Calculated properties

Formula, Space group, Functional, Result
Cs2NaSb, #194, r2SCAN+rVV10 shifted to the HSE06 gap, zero-frequency electronic refractive index 2.60; ε_∞ 6.77; real part of the complex refractive index at 589 nm 3.31; birefringence in the long-wavelength limit 0.086; Δn(589 nm) 0.050; threshold energy for direct absorption of 1 per micrometer 1.36 eV
Rb4CaNp3O12, Im-3m, r2SCAN+U, maximum sphere-projected spin moment 0.99 Bohr magnetons
Ca3Pd2Sn4, #12, r2SCAN, average volume per atom 25.2 Å^3/atom
Sr2MgZn2Sn2(PO4)4, #1, r2SCAN, mean net atomic charge of Sr from Bader analysis 1.70 e; mean net atomic charge of Mg from Bader analysis 1.77 e; mean net atomic charge of Zn from Bader analysis 0.77 e; mean net atomic charge of Sn from Bader analysis 1.42 e; mean net atomic charge of P from Bader analysis 3.87 e; mean net atomic charge of O from Bader analysis -1.56 e
UFe8Al4, I4/mmm, r2SCAN, site-projected magnetic moment of U -2.47 Bohr magnetons; site-projected magnetic moment of Al -0.12 Bohr magnetons
Sr3YPt8, R3m, r2SCAN, unscreened free-carrier plasma energy ħω_p 4.18 eV; negative of the ratio of the real to the imaginary part of the permittivity at 633 nm 0.17; solar-weighted absorptance of an optically thick sample 40 %; visible light transmittance of a 10 nm film 25 %; spectral width of the indefinite-permittivity range 0.00 eV; average imaginary part of the interband relative permittivity (800–2500 nm) 27
Ba3CaMg4, P4/mmm, r2SCAN, wavelength of the dip in reflectivity 720 nm; reflectance at the local minimum of the reflection spectrum 50 %
FrTl3Cl8, #164, r2SCAN+rVV10, m_h* (ab plane) 7.8 mₑ
K3LiNp2Te6, #12, r2SCAN+rVV10, hole eff. mass (b direction) 5.9 mₑ; effective hole mass along a direction 8° from the a axis 6.6 mₑ; hole effective mass at 8 degrees from the direction perpendicular to the ab plane 18 mₑ
NaAg5Cl12, P-1, r2SCAN+rVV10, electron effective mass m* 22.00 mₑ
La3Co2Sn4, #12, r2SCAN, elastic shear modulus 37.0 GPa; Young modulus 93.7 GPa; Poisson's ratio (μ) 0.27; density 7.20 g/cc; K 65.7 GPa; elastic anisotropy index Aᵁ 0.96
Mo2O2(PO4)(P2O7), P-1, HSE06, calculated energy band gap 0.98 eV
AgHfO(PO4), C2/c, r2SCAN, calculated smallest valence-to-conduction band separation at the same k-point 3.37 eV; calculated band gap with SOC 3.31 eV
Cs2YbBr2F2, #139, r2SCAN+rVV10, electron effective mass m* 0.37 mₑ
Li3CuZr2S6, C2/m, r2SCAN, magnitude of C_Q(Zr) 3.54 MHz; highest Zr NQR frequency 1.06 MHz
SrNi6In6, #71, r2SCAN, R at λ = 450 nm 49 %; R at λ = 550 nm 50 %; R at λ = 633 nm 56 %; R at λ = 650 nm 57 %
Cr5Rh, Cmmm, r2SCAN, average imaginary part of the interband relative permittivity (800–2500 nm) 32
CsBe2MnCl8, #2, r2SCAN+U+rVV10, electron effective mass for density of states calculations 2.5 mₑ; conduction band effective density of states N_c at 300 K 9.7e+19 cm^-3; energy offset to the CBM of the other spin channel 2.95 eV; hole effective mass 2.1 mₑ; valence-band density-of-states effective mass 1.6 mₑ; valence-band effective DOS at 300 K 5.1e+19 cm^-3
CsNa2YCl6, #146, r2SCAN+rVV10, electron effective mass m* 9.40 mₑ
Gd5CoSb2, #62, r2SCAN+rVV10, D(E_F) 0.51 per eV per atom
lithium sodium carbonate (NaLiCO3), #174, r2SCAN, energy separation between the two highest valence bands 0.04 eV
CeIr2Si2, #139, r2SCAN, interband imaginary permittivity ε″ at 3 eV 12; interband imaginary permittivity ε″ at 5 eV 9.5
KCuFe2Cl8, #147, r2SCAN+U+rVV10 shifted to the HSE06 gap, calculated offset of the absorption onset above the band gap 0.01 eV; threshold energy for direct absorption of 10 per micrometer 1.95 eV; 589 nm absorption coefficient due to k-conserving transitions 30 per μm; ideal solar conversion efficiency of a 0.5 micron thick PV cell without phonon-assisted absorption 20.7 %
C13H10FNO, #4, r2SCAN+rVV10, formation energy -0.17 eV atom⁻¹
CePd2Ga, #62, r2SCAN, average volume per atom 19.3 Å^3/atom
FrAgAu2S2, #12, r2SCAN+rVV10 shifted to the HSE06 gap, zero-frequency electronic refractive index 2.36; ε_∞ 5.58; real part of the complex refractive index at 589 nm 2.53; birefringence in the long-wavelength limit 0.236; Δn(589 nm) 0.331; threshold energy for direct absorption of 1 per micrometer 2.62 eV
Sr2PN3, #63, r2SCAN, formation energy -1.11 eV atom⁻¹
Ba2ScNpO6, Fm-3m, r2SCAN+U, number of electrons in occupied 5p states per Ba atom 5.9; occupied Ba 5p band centre relative to the VBM -12.32 eV; number of electrons in occupied 3d states per Sc atom 1.2; occupied Sc 3d band centre relative to the VBM -3.72 eV; number of electrons in occupied 6d states per Np atom 1.6; occupied Np 6d band centre relative to the VBM -4.09 eV
CsK2Ga9, #119, r2SCAN, formation energy relative to the convex hull 10 meV atom⁻¹; cohesive energy per atom 2.55 eV atom⁻¹; density 4.73 g/cc
Co3Al4, #166, r2SCAN, worst-axis resistivity scaling figure of merit ρ_0 × λ 23.4 ×10⁻¹⁶ Ω m²
Ca3Zn4Sn2, #12, r2SCAN, Zn–Zn nearest-neighbor distance 2.49 Å; shortest Zn–Sn bond length 2.70 Å; shortest Ca–Zn bond length 3.13 Å
BAsO3, #14, r2SCAN+rVV10, slope of E_g versus pressure -62.6 meV/GPa; calculated band-gap deformation potential dE_g/d ln V 1.54 eV; calculated logarithmic volume derivative of the minimum direct bandgap 1.00 eV; K 24.6 GPa